Computed values

HSE06 on r2SCAN geometries gives an In atom (bonded to 6 O at 2.06 to 2.62 Å) in amorphous In-Ga-Zn-O (In:Ga:Zn = 1:4:1) (melt-quench model no. 2, without defects) (remark: such values missed their lab check, which had only other elements; a learned potential made the glass) a ¹¹⁵In C_Q of -156 MHz.